{"formula": "monoclinic FePd6", "sg": "#12", "xc": "r2SCAN+DMFT at 600 K with a fixed double counting, paramagnetic, with an assumed rate for phonons", "remark": "with mostly assumed scattering", "DMFT-calculated specific electrical resistance at 600 K [uOhm cm]": 61, "S(600 K) from paramagnetic DMFT [μV/K]": 17}
{"formula": "cubic Pb4Ru4O13", "sg": "#216", "case": "double counting: following, bands: r2scan, kelvin: 600", "xc": "r2SCAN+DMFT at 600 K, paramagnetic, with an assumed rate for phonons", "DMFT-calculated specific electrical resistance at 600 K [uOhm cm]": 123}
{"formula": "hexagonal CoPd2Cu", "sg": "#187", "case": "double counting: fixed, bands: r2scan, kelvin: 600", "xc": "r2SCAN+DMFT at 600 K with a fixed double counting, paramagnetic, with an assumed rate for phonons", "DMFT-calculated specific electrical resistance at 600 K [uOhm cm]": 70, "S (DMFT, 600 K) [μV/K]": -24}
{"formula": "Zr7MnCo12CuSn7", "sg": "F-43m", "case": "double counting: fixed, bands: r2scan, kelvin: 600", "xc": "r2SCAN+DMFT at 600 K with a fixed double counting, paramagnetic, with an assumed rate for phonons", "DMFT-calculated specific electrical resistance at 600 K [uOhm cm]": 591, "S(600 K) from paramagnetic DMFT [μV/K]": -76}
{"formula": "triclinic Mn4Fe3Ga2", "sg": "#2", "xc": "r2SCAN+DMFT at 600 K with a fixed double counting, paramagnetic, with an assumed rate for phonons", "DMFT-calculated specific electrical resistance at 600 K [uOhm cm]": 150, "S(600 K) from paramagnetic DMFT [μV/K]": 0.0}
{"formula": "FeNiB2", "sg": "Pmc21", "case": "double counting: fixed, bands: r2scan, kelvin: 600", "xc": "r2SCAN+DMFT at 600 K with a fixed double counting, paramagnetic, with an assumed rate for phonons", "remark": "with mostly assumed scattering", "DMFT-calculated specific electrical resistance at 600 K [uOhm cm]": 209}
{"formula": "hexagonal CoNiCu2", "sg": "#187", "case": "double counting: fixed, bands: r2scan, kelvin: 600", "xc": "r2SCAN+DMFT at 600 K with a fixed double counting, paramagnetic, with an assumed rate for phonons", "remark": "with mostly assumed scattering", "DMFT-calculated specific electrical resistance at 600 K [uOhm cm]": 40}
{"formula": "tetragonal K5Fe8S10", "sg": "#87", "case": "double counting: fixed, bands: r2scan, kelvin: 600", "xc": "r2SCAN+DMFT at 600 K with a fixed double counting, paramagnetic, with an assumed rate for phonons", "DMFT-calculated specific electrical resistance at 600 K [uOhm cm]": 741, "S(600 K) from paramagnetic DMFT [μV/K]": -14}